Calculations on MgZn2S3 in R3m with HSEsol yield a calculated E$_g$ of 3.52 eV. Calculations on neutral antisite germanium on the cobalt sublattice ($\mathrm{Ge_{Co}}$) (next to 6 Co, 1 Ge and 6 Si) in ordered CoGe$_{0.25}$Si$_{0.75}$ in R3 (32-atom supercell, elemental reference states) with DFT-PBEsol yield a ΔE$_f$ of 4.36 eV. With BLYP, we obtain for a (1 0 0)-oriented surface of Au$_3$In in Pmmn (9.4-Å-thick slab) a density of states N(E) averaged over approximately E$_F$ ± 0.2 eV of 0.418 states/eV per atom. Calculations on a (0 1 0)-oriented surface of NbWSi$_4$ in Cmmm (12.1-Å-thick slab) with DFT-PBE yield a mean NN distance of 2.572 Å, a film thickness measured between the outermost atomic centers of 10.41 Å and a shortest interatomic distance d$_{min}$ of 2.540 Å. With RPBE, we obtain for a (1 1 0)-oriented surface of Cs$_3$BrI$_2$ in P4/mmm (9.4-Å-thick slab) a calculated E$_g$ of 3.67 eV. Calculations on CoNiGeSi in P2$_1$ with MACE-MPA-0 (machine-learned potential) yield an atomic volume of 11.7 Å^3/atom. Calculations on ordered CsCd$_{0.5}$Hg$_{0.5}$Br$_3$ in P-3m1 with PET-MAD-S 1.6 (machine-learned potential) yield an atomic volume of 35.5 Å^3/atom. Calculations on a (1 1 0)-oriented surface of YScInN$_3$ in I4mm (7.0-Å-thick slab) with SevenNet-l3i5 (machine-learned potential) yield a surface energy per unit area of 0.77 J m⁻². Calculations on a (0 0 1)-oriented surface of Ti$_3$GaAl$_2$ in P2/m (13.9-Å-thick slab) with DFT-PBE yield a mean NN distance of 2.780 Å, a film thickness measured between the outermost atomic centers of 11.82 Å and a shortest interatomic distance d$_{min}$ of 2.759 Å. Calculations on MoRu in P-6m2 with DFT-r2SCAN yield a density of states N(E) averaged over approximately E$_F$ ± 0.4 eV of 0.896 states/eV per atom. With DFT-PBE, we obtain for the (010) surface of Sc2TaNbO8 in Cmmm (6.9 Å film) a mean NN distance of 1.972 Å, a film thickness measured between the outermost atomic centers of 6.229 Å and a shortest interatomic distance d$_{min}$ of 1.888 Å. With DFT-PBEsol, we obtain for SnSi$_5$ in Imm2 (remark: doubtful: the gap is so narrow that the bands may be inverted) a hole conductivity effective mass (directional harmonic mean) of 0.189 m₀. With WC, we obtain for a (1 1 0)-oriented surface of fluorite-type cobalt disilicide (9.5-Å-thick slab) a density of states N(E) averaged over approximately E$_F$ ± 0.2 eV of 0.579 states/eV per atom. With DFT-PBE, we obtain for an aluminum-on-silicon substitution ($\mathrm{Al_{Si}}$) in TiSiC$_2$ in R3m (at a (0001) biaxial strain of -1% (ordered structure's axes), site fraction 1/16) (remark: doubtful: it includes the strain energy of another functional's geometry) a substitutional energy of 1.43 eV. Calculations on a (0001)-oriented surface of hcp gadolinium (8.7-Å-thick slab) with DFT-PBE yield a mean NN distance of 3.525 Å, a film thickness measured between the outermost atomic centers of 5.658 Å and a shortest interatomic distance d$_{min}$ of 3.525 Å. With rev-vdW-DF2, we obtain for a two-dimensional (2D) nanosheet of Ti$_2$SnS$_3$Se$_3$ (remark: doubtful) a work function of 5.79 eV. With DFT-PBEsol, we obtain for a (11-20)-oriented surface of lonsdaleite silicon (7.7 Å slab, dangling bonds saturated with H) a distance between the slab's top and bottom atomic planes, not counting H of 5.705 Å and a d$_{min}$ (non-H atoms only) of 2.343 Å. With DFT-r2SCAN, we obtain for a (0 0 1)-oriented surface of yttrium niobate (YNbO$_4$) in P2/c (5.3-Å-thick slab) an ionisation energy of 7.55 eV. Calculations on W substituting for Ta in Li2TaNbS6 in Pmc21 (1 in 4) with DFT-r2SCAN (remark: doubtful: it includes the strain energy of another functional's geometry) yield a substitutional energy of 2.21 eV. With PBE+D3(BJ), we obtain for a sheet of ZrVS2Se2 in Pm (1 layer) a calculated E$_g$ of 0.00 eV. With DFT-PBE, we obtain for As substituting for Te in ZnTe in F-43m (6.25% As) a cell parameter a of 6.128 Å, an average bond length at the dopant site (4 nearest neighbors) of 2.435 Å and a volume change per atom of -1.674 %. With DFT-PBEsol, we obtain for BaSnO$_2$ in P4mm a cell parameter a of 4.269 Å and a c-axis lattice parameter of 3.969 Å. Calculations on a (1 1 0)-oriented surface of orthorhombic tridymite (silica) in C222$_1$ (13.2-Å-thick slab) with DFT-PBE yield a surface energy per unit area of 1.72 J m⁻². When SiO2 (amorphous) is measured, the mean surface energy is 0.259 J/m² (296 K, surface enthalpy, dried precipitated silica gel, heat of solution calorimetry). With r²SCAN+rVV10, we obtain for TaSnS$_2$Se$_2$ in Pm a density of states N(E) averaged over approximately E$_F$ ± 0.4 eV of 0.308 states/eV per atom. Calculations on an oxygen-on-nitrogen substitution ($\mathrm{O_{N}}$) (next to 2 Nb and 4 Zr) in ZrNbN$_2$ in Pmma (x_O = 25%) with WC yield a density of states N(E) averaged over approximately E$_F$ ± 0.4 eV of 0.310 states/eV per atom. With DFT-r2SCAN, we obtain for a (1 1 0)-oriented surface of gallium niobate (GaNbO$_4$) in C2/m (7.2-Å-thick slab) an electron affinity of 3.62 eV. Calculations on a sheet of monoclinic GaTe in C2/m (1 layer) with PBE+D4 (remark: doubtful: the k-mesh, or the interpolation on it, may be too coarse) yield an ionisation energy of 4.50 eV. As measured, GaTe (C2/m) has an ionisation energy of 4.95 eV. With revPBE, we obtain for a neutral In-on-Tl antisite in TlInS2-II in R-3m (28-atom cell, from the pure elements) (remark: doubtful: it includes the strain energy of another functional's geometry) a ΔE$_f$ of 0.23 eV. Calculations on ordered ZnS$_{0.6}$Se$_{0.2}$Te$_{0.2}$ in Imm2 with PBEsol+D3(BJ) yield an electron effective mass of 0.12 m₀. Calculations on the (11-20) surface of SnGe4STe4 in R3m (8.4 Å film) with DFT-PBE yield an electron affinity of 3.99 eV. With DFT-PBEsol, we obtain for a neutral Sr vacancy in SrCd in Pm-3m (32-atom cell, Sr-rich) a ΔE$_f$ of 2.08 eV. Calculations on a (1 1 0)-oriented surface of Ti$_2$MnCo in P4/mmm (8.3-Å-thick slab) with DFT-PBE (remark: doubtful) yield a density of states N(E) averaged over approximately E$_F$ ± 0.2 eV of 1.088 states/eV per atom.